V_O near the a-La2O3/a-HfO2 interface, layer: amorphous La2O3, distance from interface 2: 0.4 Å, bonded atoms: 1 Hf + 3 La by HSE06 hybrid DFT (remark: one site in one model; this method missed its lab check) => Fermi contact coupling of 177Hf at the atom carrying the most spin, charge state +1 189.5 MHz